Calculated properties

HSE06 on r2SCAN+rVV10 geometries run on polar o-phase (Pca21) Hf₀.₅Zr₀.₅O₂ (011) film with 4 layers of metal ions and vacuum on both sides, [001] polar axis, Hf and Zr on alternating atomic planes, adsorption of 3 H₂O per face plus transfer of 1 H⁺ from the positive to the negative face in each 37 Å² cell (remark: not checked against measurements; some molecules are loosely bound and turn easily; sensitive to the arrangement of H; the k-mesh can miss a band edge) finished: electron affinity χ of the negatively poled surface = 1.56 eV